{"formula": "BaReAsO7", "sg": "P2_1", "xc": "DFT (r2SCAN)", "weighted surface energy of the Wulff shape [J m-2]": 0.40, "fractional area of the dominant set of symmetry-equivalent faces on the Wulff polyhedron [%]": 33}
{"formula": "HfZr3Si5Se", "sg": "Cmcm", "xc": "DFT (r2SCAN)", "weighted surface energy of the Wulff shape [J m-2]": 0.59, "fractional area of the dominant set of symmetry-equivalent faces on the Wulff polyhedron [%]": 74, "flatness of the Wulff polyhedron": 5.61, "equilibrium crystal shape (ECS) elongation": 1.08, "sphericity (Wulff construction)": 0.57, "formation energy at a particle size of 5 nm [eV atom⁻¹]": -0.780}
{"formula": "Y15Zr2N19", "sg": "P4/mmm", "xc": "DFT (r2SCAN)", "weighted surface energy of the Wulff shape [J m-2]": 0.66, "fractional area of the dominant set of symmetry-equivalent faces on the Wulff polyhedron [%]": 59, "flatness of the Wulff polyhedron": 2.9, "equilibrium crystal shape (ECS) elongation": 1, "sphericity (Wulff construction)": 0.71, "formation energy at a particle size of 5 nm [eV atom⁻¹]": -1.715}
{"formula": "AlTi33N36 (aluminum titanium nitride)", "sg": "P4mm", "xc": "DFT (r2SCAN)", "weighted surface energy of the Wulff shape [J m-2]": 0.41, "fractional area of the dominant set of symmetry-equivalent faces on the Wulff polyhedron [%]": 80, "flatness of the Wulff polyhedron": 8.18, "equilibrium crystal shape (ECS) elongation": 1, "sphericity (Wulff construction)": 0.48}
{"formula": "RbCrTiO4 (rubidium chromium titanium oxide)", "sg": "P2_1/m", "xc": "DFT (r2SCAN)", "weighted surface energy of the Wulff shape [J m-2]": 0.69, "fractional area of the dominant set of symmetry-equivalent faces on the Wulff polyhedron [%]": 40, "flatness of the Wulff polyhedron": 1.63, "equilibrium crystal shape (ECS) elongation": 1.11, "sphericity (Wulff construction)": 0.85, "formation energy at a particle size of 5 nm [eV atom⁻¹]": -2.647}
{"formula": "MoB6O12", "sg": "R-3", "xc": "DFT (r2SCAN)", "weighted surface energy of the Wulff shape [J m-2]": 0.54, "fractional area of the dominant set of symmetry-equivalent faces on the Wulff polyhedron [%]": 63, "flatness of the Wulff polyhedron": 1, "equilibrium crystal shape (ECS) elongation": 1.04, "sphericity (Wulff construction)": 0.89, "formation energy at a particle size of 5 nm [eV atom⁻¹]": -2.325}
{"formula": "Nb2WRe5N12 (niobium tungsten rhenium nitride)", "sg": "Amm2", "xc": "DFT (r2SCAN)", "weighted surface energy of the Wulff shape [J m-2]": 1.71, "flatness of the Wulff polyhedron": 1.01, "equilibrium crystal shape (ECS) elongation": 1.06, "sphericity (Wulff construction)": 0.95, "formation energy at a particle size of 5 nm [eV atom⁻¹]": -0.228}
{"formula": "Zr9Be8PbSi8Bi", "sg": "P3m1", "xc": "DFT (r2SCAN)", "weighted surface energy of the Wulff shape [J m-2]": 0.77, "fractional area of the dominant set of symmetry-equivalent faces on the Wulff polyhedron [%]": 75, "flatness of the Wulff polyhedron": 6.04, "equilibrium crystal shape (ECS) elongation": 1}
{"formula": "Cs2K2Mg3F10", "sg": "I4/mmm", "xc": "r²SCAN+rVV10", "weighted surface energy of the Wulff shape [J m-2]": 0.34, "fractional area of the dominant set of symmetry-equivalent faces on the Wulff polyhedron [%]": 62, "flatness of the Wulff polyhedron": 3.02, "equilibrium crystal shape (ECS) elongation": 1, "sphericity (Wulff construction)": 0.71, "formation energy at a particle size of 5 nm [eV atom⁻¹]": -3.474}
{"formula": "Ir2CuP2Br", "sg": "I4/mmm", "case": "face: (0 0 1)", "xc": "DFT (r2SCAN)", "remark": "with most of the surface rearranged", "weighted surface energy of the Wulff shape [J m-2]": 0.35, "fractional area of the dominant set of symmetry-equivalent faces on the Wulff polyhedron [%]": 67, "flatness of the Wulff polyhedron": 6.69, "equilibrium crystal shape (ECS) elongation": 1, "sphericity (Wulff construction)": 0.55, "formation energy at a particle size of 5 nm [eV atom⁻¹]": -0.390}
{"formula": "PbZnO2 (lead zinc oxide)", "sg": "P-3m1", "xc": "DFT (r2SCAN)", "weighted surface energy of the Wulff shape [J m-2]": 0.30, "fractional area of the dominant set of symmetry-equivalent faces on the Wulff polyhedron [%]": 66, "flatness of the Wulff polyhedron": 1, "equilibrium crystal shape (ECS) elongation": 1.27, "sphericity (Wulff construction)": 0.86, "formation energy at a particle size of 5 nm [eV atom⁻¹]": -1.332}
{"formula": "NaSb(PO4)2", "sg": "C2/m", "xc": "DFT (r2SCAN)", "weighted surface energy of the Wulff shape [J m-2]": 0.52, "fractional area of the dominant set of symmetry-equivalent faces on the Wulff polyhedron [%]": 51, "flatness of the Wulff polyhedron": 3.21, "equilibrium crystal shape (ECS) elongation": 1.02, "formation energy at a particle size of 5 nm [eV atom⁻¹]": -2.055}
{"formula": "Zn5In4N6 (zinc indium nitride)", "sg": "R-3m", "xc": "DFT (r2SCAN)", "weighted surface energy of the Wulff shape [J m-2]": 0.83, "fractional area of the dominant set of symmetry-equivalent faces on the Wulff polyhedron [%]": 45, "flatness of the Wulff polyhedron": 1.52, "equilibrium crystal shape (ECS) elongation": 1, "formation energy at a particle size of 5 nm [eV atom⁻¹]": 0.098}
{"formula": "C40 TiSi2", "sg": "P6222", "case": "face: (1 0 0)", "xc": "DFT (r2SCAN)", "weighted surface energy of the Wulff shape [J m-2]": 1.65, "flatness of the Wulff polyhedron": 1, "equilibrium crystal shape (ECS) elongation": 1.09, "sphericity (Wulff construction)": 0.93, "formation energy at a particle size of 5 nm [eV atom⁻¹]": -0.324, "contribution of {100} to the surface area of the equilibrium crystal shape (ECS) [%]": 0.0}
{"formula": "CsFeTe2 (cesium iron telluride)", "sg": "I4/mcm", "xc": "r²SCAN+rVV10", "remark": "with most of the surface rearranged", "weighted surface energy of the Wulff shape [J m-2]": 0.27, "fractional area of the dominant set of symmetry-equivalent faces on the Wulff polyhedron [%]": 49, "flatness of the Wulff polyhedron": 1, "equilibrium crystal shape (ECS) elongation": 1.24, "sphericity (Wulff construction)": 0.91, "formation energy at a particle size of 5 nm [eV atom⁻¹]": -0.502}
{"formula": "Ba2La3Zn4 intermetallic", "sg": "I4/mmm", "xc": "r²SCAN+rVV10", "weighted surface energy of the Wulff shape [J m-2]": 0.61, "fractional area of the dominant set of symmetry-equivalent faces on the Wulff polyhedron [%]": 46, "flatness of the Wulff polyhedron": 1.83, "equilibrium crystal shape (ECS) elongation": 1, "sphericity (Wulff construction)": 0.85, "formation energy at a particle size of 5 nm [eV atom⁻¹]": -0.074}
{"formula": "CsTa8Si2Te8", "sg": "P422", "xc": "r²SCAN+rVV10", "weighted surface energy of the Wulff shape [J m-2]": 0.24, "fractional area of the dominant set of symmetry-equivalent faces on the Wulff polyhedron [%]": 62, "flatness of the Wulff polyhedron": 1, "equilibrium crystal shape (ECS) elongation": 7.43, "sphericity (Wulff construction)": 0.64, "formation energy at a particle size of 5 nm [eV atom⁻¹]": -0.583}
{"formula": "CsLaF4 (cesium lanthanum fluoride)", "sg": "Pnma", "xc": "DFT (r2SCAN)", "weighted surface energy of the Wulff shape [J m-2]": 0.37, "fractional area of the dominant set of symmetry-equivalent faces on the Wulff polyhedron [%]": 39, "flatness of the Wulff polyhedron": 1.2, "equilibrium crystal shape (ECS) elongation": 1.07, "sphericity (Wulff construction)": 0.92, "formation energy at a particle size of 5 nm [eV atom⁻¹]": -3.932}
{"formula": "BaAl2O(BO3)2", "sg": "P21/m", "xc": "DFT (r2SCAN)", "weighted surface energy of the Wulff shape [J m-2]": 0.45, "fractional area of the dominant set of symmetry-equivalent faces on the Wulff polyhedron [%]": 49, "flatness of the Wulff polyhedron": 1.95, "equilibrium crystal shape (ECS) elongation": 1.92, "sphericity (Wulff construction)": 0.71, "formation energy at a particle size of 5 nm [eV atom⁻¹]": -2.962}
{"formula": "Th11O12Te10", "sg": "I4/mmm", "xc": "r²SCAN+rVV10", "weighted surface energy of the Wulff shape [J m-2]": 0.55, "fractional area of the dominant set of symmetry-equivalent faces on the Wulff polyhedron [%]": 69, "flatness of the Wulff polyhedron": 4.22, "equilibrium crystal shape (ECS) elongation": 1, "sphericity (Wulff construction)": 0.65, "formation energy at a particle size of 5 nm [eV atom⁻¹]": -2.914}
{"formula": "CdIn3SbTe4", "sg": "Pa-3", "xc": "r²SCAN+rVV10", "weighted surface energy of the Wulff shape [J m-2]": 0.40, "fractional area of the dominant set of symmetry-equivalent faces on the Wulff polyhedron [%]": 54, "flatness of the Wulff polyhedron": 1, "equilibrium crystal shape (ECS) elongation": 1, "sphericity (Wulff construction)": 0.94, "formation energy at a particle size of 5 nm [eV atom⁻¹]": -0.266}
{"formula": "Rb2PbTi2O6", "sg": "I4/mmm", "xc": "DFT (r2SCAN)", "remark": "with most of the surface rearranged", "weighted surface energy of the Wulff shape [J m-2]": 0.21, "fractional area of the dominant set of symmetry-equivalent faces on the Wulff polyhedron [%]": 50, "flatness of the Wulff polyhedron": 1.85, "equilibrium crystal shape (ECS) elongation": 1, "sphericity (Wulff construction)": 0.82, "formation energy at a particle size of 5 nm [eV atom⁻¹]": -2.495}
{"formula": "Bi2Zr6O15 (bismuth zirconium oxide)", "sg": "P-1", "xc": "DFT (r2SCAN)", "weighted surface energy of the Wulff shape [J m-2]": 0.45, "fractional area of the dominant set of symmetry-equivalent faces on the Wulff polyhedron [%]": 71, "flatness of the Wulff polyhedron": 4.73, "equilibrium crystal shape (ECS) elongation": 1.11, "sphericity (Wulff construction)": 0.60, "formation energy at a particle size of 5 nm [eV atom⁻¹]": -3.111}
{"formula": "Rb4Sc19In10", "sg": "P-3m1", "xc": "r²SCAN+rVV10", "weighted surface energy of the Wulff shape [J m-2]": 0.26, "fractional area of the dominant set of symmetry-equivalent faces on the Wulff polyhedron [%]": 80, "flatness of the Wulff polyhedron": 7.4, "equilibrium crystal shape (ECS) elongation": 1, "sphericity (Wulff construction)": 0.50, "formation energy at a particle size of 5 nm [eV atom⁻¹]": -0.258}
{"formula": "LaScGe", "sg": "I4/mmm", "xc": "DFT (r2SCAN)", "weighted surface energy of the Wulff shape [J m-2]": 0.91, "fractional area of the dominant set of symmetry-equivalent faces on the Wulff polyhedron [%]": 44, "flatness of the Wulff polyhedron": 1.61, "equilibrium crystal shape (ECS) elongation": 1, "sphericity (Wulff construction)": 0.88, "formation energy at a particle size of 5 nm [eV atom⁻¹]": -0.630}
{"formula": "diantimony tritelluride", "sg": "Pmma", "xc": "r²SCAN+rVV10", "weighted surface energy of the Wulff shape [J m-2]": 0.28, "fractional area of the dominant set of symmetry-equivalent faces on the Wulff polyhedron [%]": 33, "flatness of the Wulff polyhedron": 1.59, "equilibrium crystal shape (ECS) elongation": 1.51, "sphericity (Wulff construction)": 0.86, "formation energy at a particle size of 5 nm [eV atom⁻¹]": -0.015}
{"formula": "Zn14InGa3O20", "sg": "P2/m", "xc": "DFT (r2SCAN)", "weighted surface energy of the Wulff shape [J m-2]": 0.61, "fractional area of the dominant set of symmetry-equivalent faces on the Wulff polyhedron [%]": 63, "flatness of the Wulff polyhedron": 3.06, "equilibrium crystal shape (ECS) elongation": 1.02, "sphericity (Wulff construction)": 0.71, "formation energy at a particle size of 5 nm [eV atom⁻¹]": -1.660}
{"formula": "RbHf2SbS6", "sg": "C2/m", "xc": "DFT (r2SCAN)", "weighted surface energy of the Wulff shape [J m-2]": 0.29, "fractional area of the dominant set of symmetry-equivalent faces on the Wulff polyhedron [%]": 44, "flatness of the Wulff polyhedron": 1.95, "equilibrium crystal shape (ECS) elongation": 1.05, "sphericity (Wulff construction)": 0.84, "formation energy at a particle size of 5 nm [eV atom⁻¹]": -1.377}
{"formula": "Au5Bi2Sb4", "sg": "P-3m1", "xc": "r²SCAN+D4", "remark": "with most of the surface rearranged", "weighted surface energy of the Wulff shape [J m-2]": 0.52, "fractional area of the dominant set of symmetry-equivalent faces on the Wulff polyhedron [%]": 32, "flatness of the Wulff polyhedron": 1.22, "equilibrium crystal shape (ECS) elongation": 1, "sphericity (Wulff construction)": 0.93, "formation energy at a particle size of 5 nm [eV atom⁻¹]": 0.113}
{"formula": "Sc4C2SbF2", "sg": "P6_3/mmc", "xc": "DFT (r2SCAN)", "weighted surface energy of the Wulff shape [J m-2]": 0.37, "fractional area of the dominant set of symmetry-equivalent faces on the Wulff polyhedron [%]": 77, "flatness of the Wulff polyhedron": 6.28, "equilibrium crystal shape (ECS) elongation": 1, "sphericity (Wulff construction)": 0.55, "formation energy at a particle size of 5 nm [eV atom⁻¹]": -1.804}
{"formula": "Sr2La5Th5O18I3", "sg": "Cmcm", "xc": "DFT (r2SCAN)", "weighted surface energy of the Wulff shape [J m-2]": 0.40, "fractional area of the dominant set of symmetry-equivalent faces on the Wulff polyhedron [%]": 66, "flatness of the Wulff polyhedron": 1.47, "equilibrium crystal shape (ECS) elongation": 1.93, "sphericity (Wulff construction)": 0.77, "formation energy at a particle size of 5 nm [eV atom⁻¹]": -3.517}
{"formula": "Sc4Ge3Se", "sg": "Cmcm", "xc": "DFT (r2SCAN)", "weighted surface energy of the Wulff shape [J m-2]": 0.65, "fractional area of the dominant set of symmetry-equivalent faces on the Wulff polyhedron [%]": 51, "flatness of the Wulff polyhedron": 2.32, "equilibrium crystal shape (ECS) elongation": 1.05, "sphericity (Wulff construction)": 0.77, "formation energy at a particle size of 5 nm [eV atom⁻¹]": -1.016}